DFT results

[r²SCAN+rVV10] Ti2Co3O8 (space group Imm2, #44): largest atomic moment = 2.40 μB, magnetisation = 0.00 T, lead of parallel spins over the best other order = -9 meV per magnetic atom